{"compound": "Sc8C3OSe4", "space_group": "R-3m, No. 166", "method": "r²SCAN", "4p-projected electron count per Se site in the occupied bands": 4.7, "occupied Se 4p band centre relative to EF [eV]": -4.38}
{"compound": "Ca2Al2O5 (calcium aluminum oxide)", "space_group": "Ima2, No. 46", "method": "r²SCAN", "3p-projected electron count per Al site in the occupied bands": 0.7, "centre of gravity of the occupied Al 3p states with respect to the top of the valence band [eV]": -3.97, "2p-projected electron count per O site in the occupied bands": 5.3, "centre of gravity of the occupied O 2p states with respect to the top of the valence band [eV]": -2.59}
{"compound": "In2S3 (indium sulfide)", "space_group": "R-3c, No. 167", "method": "r²SCAN", "5s-projected electron count per In site in the occupied bands": 0.9, "centre of gravity of the occupied In 5s states with respect to the top of the valence band [eV]": -5.69, "5p-projected electron count per In site in the occupied bands": 1.5, "3p-projected electron count per S site in the occupied bands": 4.7, "centre of gravity of the occupied S 3p states with respect to the top of the valence band [eV]": -1.99}
{"compound": "CaPd3Si2 (calcium palladium silicide)", "space_group": "Imma, No. 74", "method": "r²SCAN", "4d-projected electron count per Pd site in the occupied bands": 9.4, "occupied Pd 4d band centre relative to EF [eV]": -4.04, "3p-projected electron count per Si site in the occupied bands": 3.0, "occupied Si 3p band centre relative to EF [eV]": -4.24}
{"compound": "Ba3Zn2Ga2 intermetallic", "space_group": "C2/m, No. 12", "method": "r²SCAN", "5p-projected electron count per Ba site in the occupied bands": 6.0, "occupied Ba 5p band centre relative to EF [eV]": -14.11, "3d-projected electron count per Zn site in the occupied bands": 10, "occupied Zn 3d band centre relative to EF [eV]": -7.40, "4s-projected electron count per Ga site in the occupied bands": 1.5, "occupied Ga 4s band centre relative to EF [eV]": -5.84}
{"compound": "AgAu4Zn2Al", "space_group": "R-3m", "method": "r²SCAN", "3p-projected electron count per Al site in the occupied bands": 2.8, "occupied Al 3p band centre relative to EF [eV]": -4.54}
{"compound": "Y4IrGe8 (yttrium iridium germanide)", "space_group": "Pmm2, No. 25", "method": "r²SCAN", "4d-projected electron count per Y site in the occupied bands": 2.1, "occupied Y 4d band centre relative to EF [eV]": -2.49, "5d-projected electron count per Ir site in the occupied bands": 8.1, "occupied Ir 5d band centre relative to EF [eV]": -3.30, "4s-projected electron count per Ge site in the occupied bands": 1.4, "occupied Ge 4s band centre relative to EF [eV]": -8.44}
{"compound": "KBS2", "space_group": "R-3c, No. 167", "method": "r²SCAN", "3p-projected electron count per K site in the occupied bands": 6.0, "centre of gravity of the occupied K 3p states with respect to the top of the valence band [eV]": -12.97, "2p-projected electron count per B site in the occupied bands": 2.3, "3p-projected electron count per S site in the occupied bands": 4.6, "centre of gravity of the occupied S 3p states with respect to the top of the valence band [eV]": -2.35}